Calculated properties

optB88-vdW//rev-vdW-DF2 gives the reaction Al(N(CH3)2)F2* → Al(N(CH3)2)F* + F* on Al-terminated Al3Ti(110) (remark: this method puts whole depositions too far uphill) an energy change of the surface reaction, each species adsorbed on its own of 0.54 eV.